Simulation summary

| Crystal | Case | Method | Remark | Bader effective charge of ruthenium in the ground state [e] | net Bader charge of the core-ionized ruthenium atom, core-hole charge included [e] |
|---|---|---|---|---|---|
| clean RuAl(110) | surface Ru atom (bonded to H, 6 Al and 4 Ru, and to B of the adsorbate; 0.1 Å above the adsorbate-free surface's top heavy atom; one of 2 alike) beside intact adsorbed BH3, θ = 1.00 nm⁻² | r²SCAN on r²SCAN+rVV10 geometries | partly dissociated, with a bond stretched by over 18% | -1.54 | -1.47 |
| bare Ru(0001) slab | surface Ru atom (bonded to 9 Ru, and to Br of the adsorbate; level with the adsorbate-free surface's top heavy atom; one of 3 alike) beside reacted HBr (split into Br (on Ru) and H (on Ru)), θ = 0.99 nm⁻² | r²SCAN on r²SCAN+rVV10 geometries | other products may be lower | 0.04 | -0.24 |